Computed values

an estimate of Ce³⁺'s light (r2SCAN+U ΔSCF and a learned potential's force constants, scaled to measurement) gives LaB3O6 (C2/c) an estimated Ce³⁺ 5d→4f emission energy of 4.27 eV. r2SCAN meta-GGA gives the point defect Geᵢ in Ta₆CN₂ (P3̄1m, No. 162) a binding energy of a single interstitial Ge atom of -5.19 eV, a ΔV_rel(Ge_i) of 17.8 Å³ and a difference in total cell magnetic moment (with minus without one interstitial Ge atom) of 0.00 Bohr magnetons. HSE06 hybrid DFT gives Zn₃W₂O₉ (P2₁/m, No. 11) a formation enthalpy of -1.89 eV per atom. the study of adsorption in HSE06 (starting from r2SCAN's structures) predicts that a (100) slab of Ni₄TiGeO₈ (F4̄3m, No. 216) has an E_ads of CO (HSE06) of -0.36 eV, an E_ads of H₂O (HSE06) of -1.10 eV and a HSE06 adsorption energy difference (CO minus H₂O) of 0.74 eV.